Simulation summary

optB88-vdW//rev-vdW-DF2 predicts that the H-transfer step from adsorbed CH3C(CH2)CH3 to the Mo(321) surface, CH3C(CH2)CH3* → CH3C(CH2)CH2* + H* (remark: the same calculation in rev-vdW-DF2 missed its lab check) has an activation barrier from the adsorbed reactant of 0.33 eV and an energy of the transition state relative to the gas-phase reactant of -1.34 eV.
rev-vdW-DF2 gives the reaction Si(CH3)2* → SiCH3* + CH3* on Ni(111) (remark: this method missed its lab check) an activation barrier from the adsorbed reactant of 0.48 eV.
rev-vdW-DF2 gives splitting of chemisorbed SiHBr into adsorbed SiBr and a hydrogen adatom on Si-terminated TaSi2(10-12) (remark: this method missed its lab check; the surface itself rearranges) an activation barrier from the adsorbed reactant of 0.10 eV.
optB88-vdW//rev-vdW-DF2 predicts that the reaction Rh(cod)* → Rh(cyclo[CH2CH2CHCHCH2CHCHCH])* + H* on Rh(211) (cod: 1,5-cyclooctadiene) (remark: the same calculation in rev-vdW-DF2 missed its lab check) has an activation barrier from the adsorbed reactant of 0.66 eV.
rev-vdW-DF2 predicts that SiIN(C(CH3)(NCH(CH3)2))(CH(CH3)2)* → iPr-amd* + SiI* on the Si-terminated CoSi2(111) surface (iPr-amd: N,N'-diisopropylacetamidinate) (remark: this method missed its lab check) has an activation barrier from the adsorbed reactant of 1.24 eV.
RPBE//rev-vdW-DF2 gives CH3CH2CH3_ad → CH3CH2CH2_ad + H_ad on TiSi2(021) (C49 phase, Si termination, axes b > c > a) (remark: the reactant is unbound in this method, so this means little) an activation barrier from the adsorbed reactant of 1.76 eV.
r2SCAN+rVV10//rev-vdW-DF2 gives the reaction chd* → cyclo[CH2CHCHCHCHCH]* + H* on Si-terminated hexagonal MoSi2(10-11) (chd: 1,3-cyclohexadiene) (remark: the same calculation in rev-vdW-DF2 missed its lab check) an activation barrier from the adsorbed reactant of 1.22 eV and an energy of the transition state relative to the gas-phase reactant of -0.47 eV.
rev-vdW-DF2 gives the formation of Mo(NH2)F5* and HF* from Mo(NH2)(HF)F5* on the Mo/N-terminated (001) facet of β-phase Mo2N (remark: this method missed its lab check) an activation barrier from the adsorbed reactant of 0.10 eV.
r2SCAN+rVV10//rev-vdW-DF2 gives the N-transfer step from adsorbed CH3N to the Ru(10-11) surface, CH3N* → CH3* + N* (remark: the same calculation in rev-vdW-DF2 missed its lab check) an activation barrier from the adsorbed reactant of 1.72 eV.
optB88-vdW//rev-vdW-DF2 predicts that the reaction CH3CH(CH3)NCHCNCH(CH3)CH3* → CH3CH(CH3)NCHCNC(CH3)CH3* + H* on Si-terminated NiSi2(111) (remark: the same calculation in rev-vdW-DF2 missed its lab check) has an activation barrier from the adsorbed reactant of 0.69 eV.
rev-vdW-DF2 predicts that the reaction SiHI2* → SiI2* + H* on Ru/Si-terminated CsCl-type RuSi(110) (remark: this method missed its lab check) has an activation barrier from the adsorbed reactant of 0.78 eV.
RPBE//rev-vdW-DF2 predicts that the reaction Ir(hfac)* → Ir(CF3C(O)CC(CF3)O)* + H* on Ir(211) (hfac: hexafluoroacetylacetonate) has an activation barrier from the adsorbed reactant of 0.73 eV.
r2SCAN+rVV10//rev-vdW-DF2 gives the loss of one H atom from adsorbed SiHCl to the Co/Si-terminated CoSi(100) surface, leaving SiCl* and H* (remark: the same calculation in rev-vdW-DF2 missed its lab check; the slab's lower magnetic state isn't used) an activation barrier from the adsorbed reactant of 0.22 eV.
optB88-vdW//rev-vdW-DF2 predicts that decomposition of adsorbed CHC to adsorbed CH and adsorbed atomic carbon on N/Ti-terminated TiN(100) (remark: the same calculation in rev-vdW-DF2 missed its lab check) has an activation barrier from the adsorbed reactant of 2.11 eV.
optB88-vdW//rev-vdW-DF2 gives the reaction CH2NH* → CH2* + NH* on W(110) (remark: the same calculation in rev-vdW-DF2 missed its lab check) an activation barrier from the adsorbed reactant of 0.67 eV and an energy of the transition state relative to the gas-phase reactant of -2.02 eV.
RPBE//rev-vdW-DF2 predicts that the reaction AlH(iPr-amd)* → AlH* + iPr-amd* on Cu(111) (iPr-amd: N,N'-diisopropylacetamidinate) (remark: DFT didn't follow the whole path) has an activation barrier from the adsorbed reactant of 2.25 eV.
rev-vdW-DF2 predicts that the reaction Hf(N(CH3)2)(NH3)* → Hf(HN(CH3)2)(NH2)* on Hf/N-terminated HfN(100) (remark: this method missed its lab check; the program warned about an electronic state; further bonds break past the saddle) has an activation barrier from the adsorbed reactant of 1.10 eV.
rev-vdW-DF2 predicts that the reaction Rh(CH2CHCH2)* → Rh* + CH2CHCH2* on Al/Rh-terminated RhAl(110) (remark: this method missed its lab check; DFT didn't follow the whole path) has an activation barrier from the adsorbed reactant of 1.02 eV.
optB88-vdW//rev-vdW-DF2 gives the reaction Al(N(CH3)2)3Cl* → Al(N(CH3)2)3* + Cl* on Al/Ni-terminated NiAl(110) (remark: the same calculation in rev-vdW-DF2 missed its lab check) an activation barrier from the adsorbed reactant of 0.68 eV.
RPBE//rev-vdW-DF2 predicts that the reaction AlH(Cp)* → AlH* + (Cp)* on Al-terminated Al3Ta(110) (remark: the saddle has no imaginary mode on a rigid slab) has an activation barrier from the adsorbed reactant of 0.69 eV.
optB88-vdW//rev-vdW-DF2 predicts that dissociation of adsorbed Pt(CH3)2 into adsorbed Pt(CH2)(CH3) and an adsorbed H atom on Si-terminated PtSi(011) (axes b < a < c) (remark: the same calculation in rev-vdW-DF2 missed its lab check; a pose with a barely broken bond is lower) has an activation barrier from the adsorbed reactant of 1.56 eV.
r2SCAN+rVV10//rev-vdW-DF2 gives the reaction Ta(NH2)Cl* → TaCl* + NH2* on N-terminated ε-TaN(10-11) (remark: the same calculation in rev-vdW-DF2 missed its lab check) an activation barrier from the adsorbed reactant of 0.70 eV.
RPBE//rev-vdW-DF2 gives dissociation of adsorbed SiH3N(CH3)2 into adsorbed SiH2N(CH3)2 and an adsorbed H atom on Si-terminated IrSi(011) (axes b < a < c) (remark: a pose with a barely broken bond is lower; it probably has a faster way to split; the saddle is mainly another motion than the bond's breaking) an activation barrier from the adsorbed reactant of 0.13 eV.
optB88-vdW//rev-vdW-DF2 gives splitting of chemisorbed Al(C2H5)Cl2 into adsorbed Al(C2H5)Cl and a chlorine adatom on Al-terminated RuAl(100) (remark: the same calculation in rev-vdW-DF2 missed its lab check) an activation barrier from the adsorbed reactant of 0.48 eV and an energy of the transition state relative to the gas-phase reactant of -1.86 eV.